Calculated properties

We ran r²SCAN on an O interstitial neighboring an O interstitial in monoclinic ZrO₂ (P2₁/c, no. 14) (defect charge +1, O site with CN = 3, C1 point symmetry) and found that its d_min(O–O) at the defect is 1.391 Å, its 2nd-shortest O-O bond length at the defect is 1.474 Å and its total spin magnetic moment is 1 μB. When an O atom (bonded to O and Si of the surface) of adsorbed atomic O on α-quartz SiO₂(10-10) carrying 7.6 nm⁻² of vicinal silanols (areal coverage of 0.76 per square nanometer) is calculated with r2SCAN+rVV10 (remark: at best metastable, as a reacted form is lower; a bond of the surface opens), the oxygen–oxygen bond length to the surface is 1.49 Å, the length of the O-Si bond to the substrate is 1.66 Å and the height z (z = 0 at the top heavy atom of the adsorbate-free surface) is -1.2 Å. When an O interstitial neighboring In-site Ga in bixbyite In₂O₃ (charge state +1, C1 symmetry) is calculated with r²SCAN, the bond length r(O–O) in the defect center is 1.353 Å and the total spin magnetic moment is 1 μB.